DFT results

Compound & Case & Theory & Remark & Result \\
\hline
isolated slab with 6 metal-atom layers built from bulk P21/c Hf0.5Zr0.5O2 in the (-111) orientation & Hf and Zr in alternate planes, with 2 H2O taken up on each face, doped with 2 La for Hf and 1 O vacancy per 44 Å² cell, dopants in the second cation layer at the face with the higher vacuum level before doping & r2SCAN+rVV10 & not checked against measurements & ECN_av(La) 7.0; mean La bond distance 2.401 angstrom; average Bader charge of La 2.12 e; nearest-neighbor La–La distance 3.66 angstrom; shortest La–V_O distance 3.48 angstrom; average bond vector change in regions remote from the dopants 0.05 angstrom \\
free-standing α-Al2O3 in the corundum structure (R-3c, (0001) slab, thickness = 7 cation layers) & hkl referred to a 4.8×4.8×13.0 Å cell, p(2×2) surface cell, clean surfaces, 1 La substituting Al per 78 Å², dopants at the film centre & r2SCAN+rVV10 & not checked against measurements & ECN_av(La) 5.1; mean La bond distance 2.223 angstrom; average Bader charge of La 2.04 e; average bond vector change in regions remote from the dopants 0.02 angstrom \\